Simulation summary

| formula | space group | case | method | remark | result |
|---|---|---|---|---|---|
| tetragonal HfZrCB | P4/mmm | - | DFT (r2SCAN) | - | formation energy per atom -0.76 eV/atom |
| orthorhombic InGa4P3As2 | Imm2 | - | GFN1-xTB (tight binding) | without LO-TO splitting | highest optical phonon frequency at Γ 351 cm⁻¹ |
| orthorhombic copper titanium telluride (Cu2TiTe3) | Imm2 | - | DFT (r2SCAN) | - | hole effective mass (harmonic mean over directions) 0.499 m_0 |
| hexagonal lanthanum titanium silicide (LaTiSi3) | P6_3/mmc | - | PET-OMAD-S (machine-learned potential) | - | lowest optical phonon frequency at Γ (imaginary shown as negative) 83.38 cm⁻¹ |
| monoclinic Pb2SnSeTe2 | Cm | - | DFT (r2SCAN) | doubtful: the cells may differ in a second way, such as a distortion that only some of them made, so their differences needn't come from the stated change | cell volume per atom 32.2 Å3/atom |
| Cd2SnSiP4 | I-4 | +2.4% biaxial strain in the (110) plane, other dimensions held | HISS+SOC | - | calculated E_gap 2.02 eV |
| B3PAsSb | Cm | - | DFT (r2SCAN) | - | longitudinal wave velocity of the polycrystalline aggregate 7.779 km s⁻¹; v_t (polycrystal) 5.024 km s⁻¹; Θ_D (elastic) 676.4 K |
| SnHfO3 | R3m | started as R3c | DFT-PBEsol | - | static ε_r 24.7 |
| In2Ga2PSb3 | Cm | at 1.5 GPa | B1WC | - | calculated E_gap 0.75 eV |
| trigonal magnesium manganese mercury selenide (Mg3Mn2HgSe6) | P3m1 | - | MACE-MPA-0 (machine-learned potential) | not the ground state; without LO-TO splitting | highest optical phonon frequency at Γ 282 cm⁻¹ |
| monoclinic NiPtGeO6 | Cm | - | mBEEF | - | m_e* 1.96 m_0 |
| orthorhombic strontium bismuth oxide (Sr2Bi2O7) | Imma | - | DFT-PBEsol | - | calculated E_gap 0.35 eV |